Calculated properties

crystal & theory & remark & formation energy relative to CH4(g), H2O(g) and H2(g) [eV] \\
\hline
CH2C(O)CHC(CH)O/Ru(10-11) adsorption system & RPBE//rev-vdW-DF2 & the same calculation in rev-vdW-DF2 missed its lab check & 6.87 \\